compound & symmetry & system & theory & remark & effective mass of electrons [m_0] & observed \\
\hline
Mg$_3$Cd$_2$HgSe$_6$ & P3m1 & under 2 GPa pressure & PBEsol & - & 0.10 & - \\
Cs$_2$InH$_5$ & P4/mmm & +2% uniaxial deformation along [110] & HSE06 & - & 0.42 & - \\
Ga3BP4 & I-42m & at 3 GPa & PBEsol & - & 0.31 & - \\
ordered Hg$_{0.375}$Mg$_{0.625}$S$_{0.875}$Se$_{0.125}$ & P3m1 & under biaxial strain of +2% in the (0001) plane & r2SCAN & - & 0.18 & - \\
PbZnSeTe & P3m1 & - & WC & - & 0.38 & - \\
C8H26Al2N4 & P-1 & - & r²SCAN+D3(BJ) & - & 1.11 & - \\
Ca2PtO4 & Cmmm & at 3 GPa & PBEsol & - & 1.16 & - \\
AgIn$_2$AsS$_2$ & I-4m2 & - & HSE06 & - & 0.10 & - \\
LuNi$_2$TaO$_6$ & R3 & - & TASK & doubtful & 3.90 & - \\
Li$_3$AgLu$_4$S$_8$ & P-3m1 & - & PBEsol & - & 0.47 & - \\
SrO & Pm-3m & - & r2SCAN & - & 0.51 & SrO (Fm-3m): electron mass = 0.77 m_e (polaron, Hall mobility) \\
WMo$_2$S$_2$Se$_4$ & Cm & - & r²SCAN+D3(BJ) & doubtful & 0.64 & - \\
RaMgBiH & P3m1 & - & r²SCAN+SOC & doubtful & 0.22 & - \\
K$_5$CuSb$_2$ & R-3m & - & PBEsol & - & 0.19 & - \\
C2H8IN & C2/m & - & r²SCAN+D3(BJ) & - & 0.80 & - \\
ordered MgSe$_{0.125}$Te$_{0.875}$ & Pmm2 & under uniaxial strain of +4.5% in the [010] direction, other dimensions fixed & LDA & - & 0.15 & - \\
MgAlInHfO$_6$ & R3 & - & EV93 & - & 0.43 & - \\
C$_8$H$_6$N$_2$O$_2$S$_4$ & P-1 & - & HSE06+D3 & doubtful & 1.08 & - \\
C$_5$FeO$_5$ & C2/c & under 4 GPa pressure & r²SCAN+D3(BJ) & doubtful & 3.47 & - \\
orthorhombic perovskite BaTiO$_3$ & - & [001], [010] shear strain component = +1.8% & HISS+SOC & - & 0.80 & BaTiO3 (P4mm): electron mass = 6.5 m_e (n-type) \\
Bi$_2$TeO$_6$ & Cmce & under 9 GPa pressure & r2SCAN & - & 0.51 & - \\
CuCd$_2$GaS$_4$ & Pmn2$_1$ & - & LDA & - & 0.11 & - \\
LiCuGa$_2$Se$_2$S$_2$ & C2 & - & r2SCAN & - & 0.20 & - \\
B$_7$N$_2$P$_3$As$_2$ & R3m & - & HLE16 & - & 0.34 & - \\
Li6PO5I & F-43m & +3% biaxial strain in the (001) plane & GLLB-SC & - & 0.53 & - \\
TlZnSbBr6 & P312 & - & PBEsol & - & 1.14 & - \\
C$_{26}$H$_{16}$O$_2$ & P2$_1$/c & under 1.5 GPa pressure & rVV10 & - & 1.19 & - \\
AgAlS$_2$ & Pna2$_1$ & - & optB88-vdW & - & 0.22 & - \\
CsHgGaF6 & P312 & +1.5% shear strain between [11-20] and [1-100] & PBEsol & - & 0.73 & - \\
CaBrCl & Cmmm & - & r2SCAN & - & 0.72 & - \\
BaMg$_2$P$_2$O$_8$ & P-3 & - & HSE06 & - & 0.52 & - \\
Cd$_5$HgS$_5$Te & P3m1 & - & HSE06 & - & 0.13 & - \\